When Sr3Ca3Pt3Ag2Au (C2) (+2.4% biaxial strain in the (100) plane) is calculated with PET-OMat-S (machine-learned potential) (remark: without LO-TO splitting), the highest phonon wavenumber at q = 0 (without LO–TO splitting) is 167 1/cm.
We ran DFT-r2SCAN on Ir2 La1 Nb1 Ta1 (I-4m2) and found that its lattice parameter along the a axis is 4.474 Å, its unit cell dimension c is 10.63 Å, its ρ is 12.44 g/cc and its average nearest-neighbor distance is 2.756 Å.
We ran DFT-r2SCAN on N2 Nb1 Y1 (R-3m) and found that its in-plane ρλ product is 9.088 10⁻¹⁶ Ω m² and its c-axis resistivity–mean free path product is 18.30 10⁻¹⁶ Ω m².
We ran HISS on Hg1 Se3 Te4 Zn6 (R3m) and found that its calculated band gap is 0.94 eV.
When As1 Cs1 S1 Te1 (R3m) is calculated with DFT (LDA), the polycrystalline shear modulus in the Voigt-Reuss-Hill approximation is 21.97 GPa, the Hill Young's modulus EH is 56.09 GPa, the second-order elastic constant C11 is 69.12 GPa, the second-order elastic constant C12 is 23.38 GPa and the second-order elastic constant C13 is 27.54 GPa.
When ditungsten carbide (I4/mcm) is calculated with PET-OMat-S (machine-learned potential), the E_f is 0.36 eV atom⁻¹. In the lab, W2C (P-3m1) shows a formation enthalpy of -26.4 kJ/mol (298 K).
When N1 V3 (P6_322) (lattice parameters set to W3N values) is calculated with HSEsol, the calculated band gap is 0.00 eV. Experimentally, unstrained N1 V3 (phase not stated) has a band gap of 0 eV (metallic, no gap).
When Cd1 Mg1 P4 Si2 (I-4) is calculated with HISS, the calculated direct gap Eg,dir is 2.386 eV, the harmonic average of the effective mass of holes over crystal directions is 0.372 m_e, the polycrystalline shear modulus in the Voigt-Reuss-Hill approximation is 44.52 GPa, the Hill Young's modulus EH is 114.2 GPa, the second-order elastic constant C11 is 137.4 GPa and the second-order elastic constant C12 is 61.32 GPa.
When Ca1 Pb2 Sn1 Te4 (P2/m) is calculated with DFT-r2SCAN (remark: without LO-TO splitting), the highest phonon wavenumber at q = 0 (without LO–TO splitting) is 167 1/cm.
When La3 N1 Sn1 (Imm2) is calculated with DFT-PBEsol, the E_f is -0.90 eV atom⁻¹.
When V4 W1 Zr1 (F-43m) is calculated with HISS, the average DOS within approximately ±0.2 eV of the Fermi level is 0.939 states/eV per atom.
When Pb6S2Te3Se (Cm) is calculated with PET-OMat-S (machine-learned potential), the atomic volume is 31.7 Å3/atom.
We ran DFT-PBEsol on Mo4RhPt3 (Amm2) and found that its electron-phonon resistivity at 300 K is 14.5 uOhm cm.
We ran DFT-HSE06 on Al1 Li1 Y4 Zn2 (R-3m) and found that its calculated band gap is 0.00 eV.
When Au1 In2 Ni1 (P-3m1) is calculated with DFT-PBEsol, the atomic volume is 19.3 Å3/atom.
When Mg2Cd2SeS3 (P1) is calculated with DFT-PBEsol, the CBM effective mass is 0.17 m_e.